{"formula": "Ta2C", "sg": "P-3m1", "case": "dissolved Re, rich limits set by the pure elements or spontaneous vacancies, ignoring other compounds", "xc": "optB86b-vdW on r2SCAN geometries", "remark": "the same calculation in r2SCAN missed its lab check; this route is in doubt", "equilibrium activation energy for diffusion by the Ta vacancy mechanism, relative to its most stable site (Ta-rich limit) [eV]": 9.08, "equilibrium E_a for Ta-vacancy-assisted diffusion from the ground-state site, C-rich [eV]": 8.08}